formula, space group, theory, net spin moment [μ_B/atom]
Cr2SiB2, Cmmm, r2SCAN meta-GGA, 0.00
Ruddlesden-Popper SrLa2Al2O7, -, r2SCAN meta-GGA, 0.00
strontium orthosilicate (Sr2SiO4), Pnma, r2SCAN meta-GGA, 0.00
Li2Mg12ScAlO16, P4/mmm, r2SCAN+rVV10, 0.00
Y8Pt8O27, Pmm2, r2SCAN meta-GGA, 0.00
NaTlZn3O4, P21/c, r2SCAN meta-GGA, 0.00
CrMoF6, R-3, r2SCAN+U+rVV10, 0.00
Y2TeS2, Immm, r2SCAN+rVV10, 0.00
HfZn2In, P4/mmm, r2SCAN meta-GGA, 0.00
eta-Ta2N3, Pnma, r2SCAN meta-GGA, 0.00
thallium bismuth selenide (TlBiSe2), R-3m, HSEsol, 0.00
Lu2Cu3Zn8Al6, R-3m, r2SCAN meta-GGA, 0.00
Hf3TeSe2, P-62m, r2SCAN+rVV10, 0.00
Bi4PtTe3, R3m, r2SCAN+rVV10, 0.00
ZnFeO2, Pmc21, r2SCAN+U, 0.00
Cs3SrSiS4I, P2_1/c, r2SCAN meta-GGA, 0.00
Ga2Ge2As, I4_1/amd, r2SCAN meta-GGA, 0.00
Th3PaC4, C2/m, DFT (PBEsol), 0.00
lead selenide (PbSe), R-3m, rev-vdW-DF2, 0.00
Ca5In2P6, Pbam, r2SCAN meta-GGA, 0.00
barium platinate (BaPtO3), P6_3cm, r2SCAN meta-GGA, 0.00
Ti2SiTe2, R-3m, optB86b-vdW, 0.00
Y5Si3, P63/mcm, r2SCAN+rVV10, 0.00
tin dioxide (SnO2), Pnma, r2SCAN meta-GGA, 0.00
Y2Sc2Te3Se2S2, P2/m, r2SCAN meta-GGA, 0.00
Ba3Sn2O5S2, P4/mmm, r2SCAN+rVV10, 0.00
BiInTe, Pnma, optB88-vdW, 0.00
ordered Zr0.75Ti0.25NbO3N, Cm, HSE06 hybrid DFT, 0.00
Ba3SbN, P6_3/mmc, r2SCAN meta-GGA, 0.00
bismuth copper oxysulfide (BiCuOS), P4/nmm, r2SCAN+rVV10, 0.00
Ag3HgPO4, C2, HSEsol, 0.00
Ag2NiGa2Te5, C2, r2SCANh, 0.00